r2SCAN+rVV10 predicts that W(NtBu)2(NMe2)2 adsorbed on α-cristobalite SiO2(101) with 4.9 single silanols per nm² (coverage 0.61 per nm², intact) has a shortest donor-H-to-acceptor distance in O-H···N hydrogen bonds from the surface of 1.70 Å, a largest Δd(W-N) on adsorption of 0.044 Å and a largest Δd(C-N) on adsorption of 0.017 Å.

r2SCAN+rVV10 gives NO adsorbed on hydroxylated α-Al2O3(0001), with 15.3 bridging OH per nm² (coverage 0.73 per nm², intact) a shortest donor-H-to-acceptor distance in O-H···N hydrogen bonds from the surface of 2.31 Å and a largest Δd(N-O) on adsorption of 0.007 Å.

r2SCAN+rVV10 predicts that pyridine adsorbed on TiN(111), with a full layer of O in the places of the next N, and H on one O in three (coverage 1.08 per nm², intact) (remark: an idealized termination) has a shortest donor-H-to-acceptor distance in O-H···N hydrogen bonds from the surface of 1.63 Å.

r2SCAN+rVV10 predicts that EtOH adsorbed on β-Si3N4(0001) with 6.0 F and 6.0 NH per nm² (coverage 0.67 per nm², intact) has an O-H(ads)···F hydrogen bond length (shortest, H···F) of 1.95 Å.

r2SCAN+rVV10 predicts that HBr adsorbed on the hydroxylated monoclinic HfO2 (001) surface (7.6 bridging OH/nm²) (coverage 0.95 per nm², intact) (remark: at best metastable, as a reacted form is lower in r2SCAN+rVV10) has a Br-H(ads)···O hydrogen bond length (shortest, H···O) of 1.90 Å and a largest Δd(Br-H) on adsorption of 0.035 Å.

r2SCAN+rVV10 predicts that pyridine adsorbed on Si(100)-(2×1), with one OH and one H on each dimer, and every OH on the same side of the row (coverage 0.85 per nm², intact) has a shortest donor-H-to-acceptor distance in O-H···N hydrogen bonds from the surface of 1.62 Å.

r2SCAN+rVV10 predicts that SiMe3(NMe2) adsorbed on hydroxylated wurtzite ZnO(10-10), with 3.0 terminal OH, 3.0 bridging OH and 3.0 H2O per nm² (coverage 0.75 per nm², intact) has a shortest donor-H-to-acceptor distance in O-H···N hydrogen bonds from the surface of 1.82 Å, a largest Δd(Si-N) on adsorption of 0.021 Å and a largest Δd(C-N) on adsorption of 0.010 Å.

r2SCAN+rVV10 predicts that ClF3 on 4H-SiC(0001) terminated by one OH group per surface Si atom (coverage 1.02 per nm², intact) (remark: an idealized termination) has a shortest donor-H-to-acceptor distance in O-H···F hydrogen bonds from the surface of 1.85 Å and a largest Δd(Cl-F) on adsorption of 0.049 Å.

r2SCAN+rVV10 gives Ta(NtBu)(NEt2)3 adsorbed on hydroxylated anatase TiO2(001), with 4.7 terminal OH per nm² (coverage 0.39 per nm², intact) (remark: the real surface's reconstruction is left out; at best metastable, as a reacted form is lower in r2SCAN+rVV10) a shortest donor-H-to-acceptor distance in O-H···N hydrogen bonds from the surface of 1.74 Å, a largest Δd(Ta-N) on adsorption of 0.041 Å and a largest Δd(C-N) on adsorption of 0.028 Å.